Ni2Se3 (space group R-3m) | rev-vdW-DF2 | density of states within about 0.2 eV of the Fermi level: 0.480 states/eV per atom
2H-NbS2 (space group P63/mmc), -0.75% uniaxial strain along [1-100] | rSCAN | density of states within about 0.2 eV of the Fermi level: 0.878 states/eV per atom
Sc2Co4MgZn (space group Amm2) | DFT-r2SCAN | density of states within about 0.2 eV of the Fermi level: 0.588 states/eV per atom
strontium ferromolybdate (space group P4/mmm) | DFT-PBEsol | density of states within about 0.2 eV of the Fermi level: 0.293 states/eV per atom | spin polarisation near the Fermi level: -32.63 % | largest spin moment on one atom: 3.356 μB
TiNb2Si3Ge3 (space group C2) | AM05 | density of states within about 0.2 eV of the Fermi level: 0.271 states/eV per atom
MoCo5Si4 (space group P4/mmm) | PBEsol+SOC | density of states within about 0.2 eV of the Fermi level: 0.685 states/eV per atom | largest spin moment on one atom: 0.475 μB | largest orbital moment on one atom, in size: 0.012 μB
Pt3CuAl2 (space group P3m1), on the lattice of Ni3CuAl2 | DFT (LDA) | density of states within about 0.2 eV of the Fermi level: 0.435 states/eV per atom
Cu2GeS3 (space group Imm2), +1.5% biaxial strain in the (001) plane | PBEsol+D3(BJ) | density of states within about 0.2 eV of the Fermi level: 0.107 states/eV per atom
MoCr3Al2C2 (space group P3m1) | OFR2 | density of states within about 0.2 eV of the Fermi level: 0.734 states/eV per atom
Ru2HfGe2 (space group I4/mmm) | MS0 | density of states within about 0.2 eV of the Fermi level: 0.302 states/eV per atom
FeAlSi2 (space group Cmcm), +4.5% uniaxial strain along [001] | DFT-PBEsol | density of states within about 0.2 eV of the Fermi level: 0.404 states/eV per atom | energy relative to the unstrained cell: 17.82 meV/atom | uniaxial stress, positive in tension: 9.385 GPa
ordered Nb0.5Ta0.5CrC2 (space group R-3m) | DFT-r2SCAN | density of states within about 0.2 eV of the Fermi level: 0.366 states/eV per atom | spin polarisation near the Fermi level: 32.85 % | largest spin moment on one atom: 2.481 μB
CoPtPdCu (space group F-43m) | DFT-PBEsol | density of states within about 0.2 eV of the Fermi level: 1.494 states/eV per atom | mean Fermi velocity: 1.749 10⁵ m/s | spin polarisation near the Fermi level: -86.16 % | largest spin moment on one atom: 2.050 μB
La3Au2Pb4 (space group C2/m) | DFT-HSE06 | density of states within about 0.2 eV of the Fermi level: 0.395 states/eV per atom
Pt3Al5 (space group Cmmm) | DFT (LDA) | density of states within about 0.2 eV of the Fermi level: 0.263 states/eV per atom
Mn4Ni5 (space group I4/mmm) | DFT-r2SCAN (remark: not the ground state; doubtful) | density of states within about 0.2 eV of the Fermi level: 0.985 states/eV per atom
W2TiS2Se4 (space group P3m1) | GFN1-xTB (tight binding) (remark: doubtful: it relaxed to a cell whose proportions differ from the given one's by over 8%) | density of states within about 0.2 eV of the Fermi level: 0.560 states/eV per atom
Y2Sc2BiSe3 (space group Cmmm), lattice parameters set to Y2Sc2BiTe3 values | DFT-HSE06 | density of states within about 0.2 eV of the Fermi level: 0.468 states/eV per atom
cubic Laves phase YCo2 | PBEsol+SOC | density of states within about 0.2 eV of the Fermi level: 1.325 states/eV per atom | largest spin moment on one atom: 0.978 μB | largest orbital moment on one atom, in size: 0.073 μB
ordered HfTe0.5Se0.5 (space group P-6m2) | DFT-PBEsol | density of states within about 0.2 eV of the Fermi level: 0.306 states/eV per atom | mean Fermi velocity: 4.333 10⁵ m/s
BaCuSeO6 (space group P312), lattice parameters set to BaCuTeO6 values | DFT-r2SCAN | density of states within about 0.2 eV of the Fermi level: 0.548 states/eV per atom
Sc3Zr2Co2 (space group C2/m) | DFT-PBEsol | density of states within about 0.2 eV of the Fermi level: 1.105 states/eV per atom
Ta2MoMn (space group Fm-3m) | DFT-HSE06 | density of states within about 0.2 eV of the Fermi level: 0.640 states/eV per atom | mean Fermi velocity: 5.381 10⁵ m/s
Sr2Au3AlGe4 (space group P-4m2) | DFT-r2SCAN | density of states within about 0.2 eV of the Fermi level: 0.286 states/eV per atom